{"compound": "HT-TiPtGe (010)", "system": "3.9 Å thick film", "method": "MS-PBEl", "DOS within ~0.2 eV of E_F [states/eV per atom]": 0.927}
{"compound": "Ag8Al (001)", "space_group": "I4/mmm", "system": "8.1 Å thick film", "method": "HISS", "remark": "doubtful: the k-mesh, or the interpolation on it, may be too coarse", "DOS within ~0.2 eV of E_F [states/eV per atom]": 0.269}
{"compound": "Mg4AgGa5", "space_group": "P4/mmm", "method": "r2SCAN-L", "remark": "doubtful", "DOS within ~0.2 eV of E_F [states/eV per atom]": 0.313}
{"compound": "ZrBi (100)", "space_group": "P4/nmm", "system": "11.9 Å thick film", "method": "r²SCAN", "DOS within ~0.2 eV of E_F [states/eV per atom]": 0.545}
{"compound": "Ca2Cu2Ga", "system": "(100) film, about 8 Å thick", "method": "GGA-PBEsol", "DOS within ~0.2 eV of E_F [states/eV per atom]": 0.494}
{"compound": "Bi2Te3-type diindium tritelluride", "space_group": "R-3m", "system": "sheet, 3 layers thick", "method": "r²SCAN", "remark": "doubtful", "DOS within ~0.2 eV of E_F [states/eV per atom]": 0.272}
{"compound": "ZrPtGa2 (001)", "space_group": "Pnma", "system": "14.8 Å thick film", "method": "HSE12", "DOS within ~0.2 eV of E_F [states/eV per atom]": 0.337}
{"compound": "MgNiSi (110)", "space_group": "Pnma", "system": "10.1 Å thick film", "method": "r²SCAN", "DOS within ~0.2 eV of E_F [states/eV per atom]": 0.449}
{"compound": "YbCr2Si2 (100)", "space_group": "I4/mmm", "system": "3.7 Å thick film", "method": "PBEsol+SOC", "remark": "4f moments left out", "DOS within ~0.2 eV of E_F [states/eV per atom]": 1.000, "highest spin magnetic moment among all atomic sites [Bohr magnetons]": 0.010}
{"compound": "RhAg8 (001)", "space_group": "I4/mmm", "system": "6.1 Å thick film", "method": "r²SCAN", "remark": "doubtful", "DOS within ~0.2 eV of E_F [states/eV per atom]": 0.314}
{"compound": "HfTi3Pd2 (110)", "space_group": "P4mm", "system": "6.6 Å thick film", "method": "HSE", "DOS within ~0.2 eV of E_F [states/eV per atom]": 0.580}
{"compound": "SrAg2Al2", "space_group": "I4/mmm", "method": "DFT-LDA", "DOS within ~0.2 eV of E_F [states/eV per atom]": 0.501}
{"compound": "La4Ag3Sn (100)", "space_group": "I4/mmm", "system": "10.8 Å thick film", "method": "HSE", "DOS within ~0.2 eV of E_F [states/eV per atom]": 0.762}
{"compound": "Co2Ni3As2", "system": "(010) film, about 11 Å thick (on the ordered crystal's own axes), with Fe for the outermost Co", "method": "r²SCAN", "DOS within ~0.2 eV of E_F [states/eV per atom]": 0.622, "spin polarization ratio near the Fermi energy [%]": -24.33, "highest spin magnetic moment among all atomic sites [Bohr magnetons]": 2.950}
{"compound": "Fe4Pt3Ni (110)", "space_group": "P4/mmm", "system": "7.5 Å thick film", "method": "DFT-LDA", "DOS within ~0.2 eV of E_F [states/eV per atom]": 1.123, "spin polarization ratio near the Fermi energy [%]": -54.09, "highest spin magnetic moment among all atomic sites [Bohr magnetons]": 3.125}
{"compound": "Sr2O5I (100)", "space_group": "C2", "system": "4.5 Å thick film", "method": "GGA-PBEsol", "DOS within ~0.2 eV of E_F [states/eV per atom]": 0.340}